Computed values

Q: What does DD-PBE0 on HSE06 geometries give for a vacancy of Si next to interstitial H in 4H-SiC [P63mc] (4H polytype, charge -2, spin 1/2, on the quasi-cubic site of Si, about C1 symmetry)?
A: The N↑ − N↓ summed over all C atoms is 0.92 electrons, the N↑ − N↓ summed over all H atoms is 0.02 electrons and the N↑ − N↓ summed over all Si atoms is 0.06 electrons.